At the hybrid DFT (HSE06) level, tetragonal LuSF (space group P4/nmm) shows a calculated least direct gap of 2.30 eV. At the DFT (PBE) level, cubic Cs2PbMgF6 (space group Fm-3m) shows a formation energy of -2.86 eV per atom. At the DFT (PBE) level, cubic La4Pb3 (space group I-43d) shows a density of 7.96 g/cm³, an energy above competing phases of -18 meV/atom, a cohesive energy of 4.31 eV/atom and a states at Fermi level of 0.10 per eV per atom. According to PBEsol+DMFT at 600 K, orthorhombic Na2MnCl4 (space group Pbam) (double counting: following, kelvin: 600) has a magnetic ions' share of the states at the poorer edge of the gap by DMFT, taken as 0 if there is no gap or a wide band sets it of 0.0 % and a mean lasting moment of the Mn atoms by DMFT of 4.9 μB. According to r2SCAN with spin-orbit coupling, chalcopyrite LiAlTe2 has a Rashba coefficient of the conduction edge in r2SCAN of 0.00 eV Å and a valley splitting of the valence edge in r2SCAN of 0.000 meV. According to hybrid DFT (HSE06), tetragonal Cs2Na2TiTe4 (space group P42/mcm) has a calculated least direct gap of 2.17 eV. At the DFT (r2SCAN) level, half-Heusler ZrCoBi shows a calculated least direct gap of 1.88 eV. At the DFT (PBE) level, monoclinic NaSrUTe3 (space group C2/m) shows a largest atomic moment of 2.72 μB, a magnetisation of 0.17 T, a size of the spin polarisation at Fermi level of 100 % and a lead of parallel spins over the best other order of 5 meV per magnetic atom. At the hybrid DFT (HSE06) level, tetragonal La3AuO4 (space group P4/mmm) shows a volume of 20.2 Å³ per atom. At the DFT (r2SCAN) level, tetragonal ScHf2Hg2 (space group I4/mmm) shows a bulk modulus of 105 GPa. At the r2SCAN+rVV10 level, cubic Cs2PtKr (space group Fm-3m) shows a formation energy of -0.06 eV per atom. At the DFT (r2SCAN) level, orthorhombic ThMn2GeC (space group Cmcm) shows a net magnetic moment of 0.00 μB per atom. According to DFT (r2SCAN), Sr8Ni (space group I-4m2) has a formation energy of 0.05 eV per atom. According to hybrid DFT (HSE06), rhombohedral BaCa(CO3)2 (space group R32) has a formation energy of -2.34 eV per atom. At the DFT (r2SCAN) level, Ti3FeB5 (space group Cmcm) (remark: the magnetic order is undecided) shows a net magnetic moment of 0.00 μB per atom. According to DFT (PBE), cubic TmPd2In (space group Fm-3m) (remark: 4f moments left out) has a net magnetic moment of 0.00 μB per atom. At the HSEsol level, tetragonal AgBSe2 (space group I-42d) shows a volume of 18.5 Å³ per atom. According to DFT (r2SCAN), Ba2AmZrO6 (space group P4/mmm) has a density of 7.35 g/cm³, an energy above competing phases of 38 meV/atom and a cohesive energy of 6.21 eV/atom. According to DFT (r2SCAN), trigonal Be6B2C3 (space group P-3m1) has a formation energy of -0.10 eV per atom. According to DFT (r2SCAN), tetragonal YbUO4 (space group P4/mbm) has a density of 10.52 g/cm³, an energy above competing phases of -30 meV/atom, a cohesive energy of 6.77 eV/atom and a states at Fermi level of 0.65 per eV per atom. At the DFT (r2SCAN) level, rhombohedral La2Cu17 (space group R-3m) shows a volume of 14.0 Å³ per atom. At the DFT (r2SCAN) level, tetragonal Sc4BeSi5 (space group P4/m) shows a volume of 16.4 Å³ per atom. According to DFT (r2SCAN), rhombohedral LaMg2Ni9 (space group R-3m) has a net magnetic moment of 0.27 μB per atom. At the DFT (r2SCAN) level, orthorhombic Cu(OH)F (space group Pna21) shows a largest atomic moment of 0.68 μB, a magnetisation of 0.00 T and a lead of parallel spins over the best other order of -15 meV per magnetic atom.